Calculated properties

HgPtO2 (mercury platinum oxide) (space group R-3m, no. 166) by optB86b-vdW → mean atomic volume 16.3 Å³/atom